DFT results

alpha-Al2O3 in R-3c, Mg on Al's site next to interstitial H, charge +2, spin 1, about C1 symmetry, nucleus: O with 4 Al at 1.87 to 2.02 Å, 2.48 Å from the atom with the most spin by r²SCAN on HSE06 geometries → ¹⁷O CQ -1.08 MHz, site spin magnetisation (Voronoi-cell integration) 0.152 electrons
alpha-quartz SiO2 in P3221, C on O's site next to interstitial Cu, charge 0, spin 1/2, about C1 symmetry, nucleus: O with 2 Si at 1.61 to 1.63 Å, 2.79 Å from the atom with the most spin by r²SCAN on HSE06 geometries → ¹⁷O CQ -4.93 MHz, site spin magnetisation (Voronoi-cell integration) 0.020 electrons
m-hafnium oxide, Fe_i center, charge 0, spin 1, about C1 symmetry, nucleus: O with 4 Hf at 2.16 to 2.32 Å and 1 Fe at 2.41 Å, 2.41 Å from the atom with the most spin by PBEsol on HSE06 geometries (remark: the sign means little, as η is near 1) → ¹⁷O CQ 0.79 MHz
β-gallium oxide, (F_O–V_Ga) defect complex, charge 0, spin 1, on the Ga site with 4 O at a mean 1.84 Å and the O site with 3 Ga at a mean 1.91 Å, about C1 symmetry, nucleus: O with 3 Ga at 1.86 to 2.01 Å, 4.91 Å from the atom with the most spin by r²SCAN on HSE06 geometries (remark: the sign means little, as η is near 1) → ¹⁷O CQ -4.99 MHz
IGZO in No. 10, Ga_i center, Ga and Zn ordered in rows, charge +2, spin 1/2, about Cs symmetry, nucleus: O with 1 Zn at 2.04 Å and 3 In at 2.10 to 2.16 Å, 2.1 Å from the atom with the most spin, mean of 2 alike by PBEsol on HSE06 geometries (remark: this charge is never the stable one; the sign means little, as η is near 1) → ¹⁷O CQ -1.78 MHz
zincite (zinc oxide), (V_O–V_Zn) defect complex, charge +1, spin 1/2, about C1 symmetry, nucleus: O with 3 Zn at 1.89 to 1.90 Å, 3.5 Å from the atom with the most spin by r²SCAN on HSE06 geometries → ¹⁷O CQ 2.38 MHz, site spin magnetisation (Voronoi-cell integration) 0.074 electrons
monoclinic zirconia in No. 14, Cu_Zr center, charge -2, spin 1/2, about C1 symmetry, nucleus: O with 1 Cu at 1.96 Å and 3 Zr at 2.13 to 2.25 Å, 1.96 Å from the atom with the most spin by r²SCAN on HSE06 geometries → ¹⁷O CQ -1.68 MHz, site spin magnetisation (Voronoi-cell integration) 0.059 electrons